Task: estimate the DFT (PBEsol) result for Mo5W (C2/m, #12) (+2% biaxial strain parallel to (100)).
Answer: D(E) averaged from about 0.2 eV below to about 0.2 eV above EF 0.584 states/eV per atom, elastic strain energy 16.72 meV atom⁻¹ and average in-plane stress (σxx + σyy)/2 (tensile > 0) 8.657 GPa

Task: estimate the PET-OMAD-S (machine-learned potential) result for WTeO6 (P4cc, #103).
Answer: mean atomic volume 13.6 Å³/atom

Task: estimate the DFT (PBEsol) result for PdFe2Ru (P4/mmm, #123) (+1.5% biaxial strain parallel to (100)) (remark: not the ground state).
Answer: net magnetic moment μ 1.70 Bohr magnetons per atom

Task: estimate the BLYP result for Ir2Mn5Mo (Amm2, #38) (-0.8% biaxial strain parallel to (010)).
Answer: D(E) averaged from about 0.2 eV below to about 0.2 eV above EF 1.142 states/eV per atom

Q: What does DFT-LDA give for ordered Hg0.75Zn0.25Te (P-4m2, #115)?
A: The ΔHf is -0.19 eV atom⁻¹.

Q: What does DFT-LDA give for rutile tungsten dioxide?
A: The D(E) averaged from about 0.2 eV below to about 0.2 eV above EF is 0.295 states/eV per atom.

Task: estimate the revTPSS result for Zr2SnSr3O9 (Cmmm, #65) (pressurized to 12 GPa).
Answer: mean atomic volume 13.2 Å³/atom

Q: What does DFT (PBE) give for Zr2LaNaO6 (Pmm2, #25) (pressurized to 9 GPa)?
A: The electron effective mass is 0.73 m_0.

Task: estimate the DFT-LDA result for VZr3C4 (Pm-3m, #221) (-1% biaxial strain parallel to (110)).
Answer: mean atomic volume 11.4 Å³/atom

Task: estimate the r2SCAN meta-GGA result for V2Ti4CN (P-3m1, #164) (keeping the Ti4Al2CN lattice).
Answer: D(E) averaged from about 0.2 eV below to about 0.2 eV above EF 1.092 states/eV per atom

Task: estimate the MACE-MPA-0 (machine-learned potential) result for PdNi3 (C2/m) (+1.6% uniaxial strain along [001]).
Answer: mean atomic volume 12.2 Å³/atom

Task: estimate the GFN1-xTB (tight binding) result for Ge5Si (Imm2) (+1.5% biaxial strain in the (001) plane, other dimensions held).
Answer: elastic strain energy 5.158 meV atom⁻¹ and average in-plane stress (σxx + σyy)/2 (tensile > 0) 2.208 GPa

Q: What does SevenNet-l3i5+D3(BJ) (machine-learned potential) give for InAlO3 (R32) (remark: without LO-TO splitting)?
A: The highest Γ-point phonon frequency is 688 cm-1.

Q: What does DFT (PBE) give for a nanosheet of Pt3SnSe8?
A: The calculated lowest direct bandgap is 1.282 eV.

Task: estimate the optB88-vdW result for AlCoMnSi (F-43m, #216) (uniaxial [111] strain of +0.75%).
Answer: calculated energy gap 0.00 eV

Q: What does DFT (PBE) give for AlIn2Sc3N6 (C2/m, #12) (+1.5% biaxial strain parallel to (001))?
A: The maximum first-shell bond length around indium is 2.371 Å and the strain along the (001) plane normal is -0.773 %.